Computed values

With r2SCAN+D3(BJ), we obtain for Al2Se3 (Cmc2_1, no. 36) a calculated electronic band gap of 2.38 eV. Measurements on Al2Se3 (defect wurtzite, P63mc) find a band gap of 3.1 eV (300 K). Calculations on Zn substituting for Ga (site 4 of 5) in InGa5PAs5 (Pm) (1 in 10) with DFT (PBEsol) yield a substitution energy E_sub of 0.70 eV. Calculations on the (010) surface plane of Al3Cu2NiHf2Sc (Amm2, no. 38) (film 22.3 angstroms in thickness) with r2SCAN meta-GGA yield a WF of 3.57 eV. With MACE-MPA-0 (machine-learned potential), we obtain for Bi3Sr8SbO2 (Amm2, no. 38) a volume per atom of 31.8 Å^3/atom. With r2SCAN meta-GGA, we obtain for NiBaGe2 (R-3m, no. 166) a N(E) within ~0.2 eV of E_F of 0.398 states/eV per atom and an average Fermi velocity of 5.538 10⁵ m/s. With DFT-LDA, we obtain for the (0001) surface plane of Cu2IrMg4 (R-3m, no. 166) (film 14.1 angstroms in thickness) a WF of 3.54 eV. Calculations on a neutral Cd monovacancy (site 1 of 2) in Cd3MgO4 (Cmmm, no. 65) (32 atoms per supercell, pure elements as reference) with HSE06 hybrid DFT (remark: doubtful: it includes the strain energy of another functional's geometry) yield a formation energy E_f of 4.57 eV. Calculations on the (11-20) surface plane of CoRu4Mo (P-6m2, no. 187) (film 5.4 angstroms in thickness) with r2SCAN meta-GGA yield a N(E) within ~0.2 eV of E_F of 1.123 states/eV per atom, a spin polarization ratio near the Fermi energy of 5.23 % and a highest spin magnetic moment among all atomic sites of 2.163 μB. Calculations on the (100) surface plane of CoFe5Mn2 (I4mm, no. 107) (film 7.9 angstroms in thickness) with HSE06 hybrid DFT (remark: doubtful: it includes the strain energy of another functional's geometry) yield a surface energy per unit area of 1.73 J m-2. With HISS, we obtain for the (010) surface plane of Ba3Ge4 (Immm, no. 71) (film 7.5 angstroms in thickness) a N(E) within ~0.2 eV of E_F of 0.411 states/eV per atom. With r2SCAN meta-GGA, we obtain for the (010) surface plane of Ag4La5 (C2/m, no. 12) (film 4.0 angstroms in thickness) a N(E) within ~0.2 eV of E_F of 1.371 states/eV per atom. With HISS, we obtain for the (110) surface plane of AlAg2Y (Fm-3m, no. 225) (film 7.1 angstroms in thickness) a WF of 3.78 eV. With r2SCAN+SOC, we obtain for a Nb substitutional on Ta in MoTaN (P4/nmm, no. 129) (1 out of 8) (remark: doubtful: it includes the strain energy of another functional's geometry) a substitution energy E_sub of -0.08 eV. Calculations on the (001) surface plane of PdNb8 (Fmmm, no. 69) (film 20.6 angstroms in thickness) with r2SCAN+SOC (remark: doubtful: it includes the strain energy of another functional's geometry) yield a surface energy per unit area of 2.56 J m-2. Calculations on an In substitutional on Sn (site 2 of 2) in HgSn2PbTe4 (P2/m, no. 10) (25% In doping) with DFT (PBEsol) yield a N(E) within ~0.4 eV of E_F of 0.390 states/eV per atom. Calculations on CaSr4S5 (I4/mmm, no. 139) with r2SCAN meta-GGA yield a volume per atom of 26.7 Å^3/atom. With AM05, we obtain for the (100) surface plane of CuRhScSi2 (I-4m2, no. 119) (film 3.8 angstroms in thickness) (remark: doubtful: it includes the strain energy of another functional's geometry) a surface energy per unit area of 1.92 J m-2. With HSE06 hybrid DFT, we obtain for Sc5GeSe5 (C2/m, no. 12) a N(E) within ~0.4 eV of E_F of 0.199 states/eV per atom. With DFT-LDA, we obtain for hexagonal GaYO3 (P6_3cm, no. 185) (remark: doubtful: it includes the strain energy of another functional's geometry) an E_f of -3.14 eV/atom. With DFT (PBEsol), we obtain for the (11-20) surface of YNiAl4Ge2 (R-3m) (6.1 Å film) a WF of 4.29 eV. With DFT-LDA, we obtain for As substituting for S (site 5 of 8) in Cd3ZnS4 (P3m1) (1 in 24) a calculated largest gap near E_F of 0.564 eV and a calculated energy gap between occupied and unoccupied states of 0.000 eV. Calculations on a neutral Ni-on-Al antisite (next to 6 Ni) in Hf2PdNi3Al2 (P3m1) (32-atom cell, from the pure elements) with PET-OMat-S (machine-learned potential) yield a formation energy E_f of 1.25 eV. Calculations on a F substitutional on O in Y3O (R-3c, no. 167) (1 out of 8) with DFT (PBEsol) yield a substitution energy E_sub of 0.93 eV. With HSE06 hybrid DFT, we obtain for the (11-20) surface plane of AlAgZr (P-6m2, no. 187) (film 9.0 angstroms in thickness) a N(E) within ~0.2 eV of E_F of 0.733 states/eV per atom. Calculations on a neutral Ni interstitial in Sc2NiAl8 (P4/mmm) (44-atom cell, from the pure elements) with DFT (PBEsol) yield a formation energy E_f of -0.46 eV. Calculations on the (001) surface plane of WZn2O4 (C2/c, no. 15) (film 4.3 angstroms in thickness) with WC (remark: doubtful: the cells may differ in a second way, such as a distortion that only some of them made, so their differences needn't come from the stated change) yield a calculated electronic band gap of 1.02 eV. Calculations on a N substitutional on C (site 5 of 6) in MoTa3Si2C6 (P3m1, no. 156) (1 out of 24) with r2SCAN meta-GGA yield a unit cell dimension a of 3.223 Å, a cell length c of 16.77 Å, an avg. dopant–NN distance (4 neighbors) of 2.032 Å and a ΔV/V (per-atom volumes) of -0.256 %. With DFT (PBEsol), we obtain for Mg2C3 (Pnnm, no. 58) a volume per atom of 12.5 Å^3/atom. Calculations on a neutral Al monovacancy (site 2 of 3) in Al6Ni5Pt (P4/mmm, no. 123) (48-site supercell) with DFT (PBEsol) yield a N(E) within ~0.4 eV of E_F of 0.421 states/eV per atom. Calculations on a neutral Ta monovacancy in TaZr2Se5Te (P1, no. 1) (36-site supercell) with r2SCAN+D3(BJ) yield a mean radial displacement of the defect's first coordination shell (positive outward) of 0.095 Å and a maximum atomic displacement in the host lattice of 0.157 Å. Calculations on the (11-20) surface plane of NiPtCo4 (P6/mmm, no. 191) (film 8.0 angstroms in thickness) with HSE06 hybrid DFT (remark: doubtful: the cells may be in different spin or electronic states, so their differences needn't come from the stated change) yield a N(E) within ~0.2 eV of E_F of 0.282 states/eV per atom, a spin polarization ratio near the Fermi energy of -14.74 % and a highest spin magnetic moment among all atomic sites of 2.326 μB. With HSE06 hybrid DFT, we obtain for Ge substituting for Bi in CaBiS2Cl (C2/m) (1 in 6) a calculated energy gap between occupied and unoccupied states of 1.424 eV, a net μ_spin per cell of 1 μB and a highest spin magnetic moment among all atomic sites of 0.286 μB.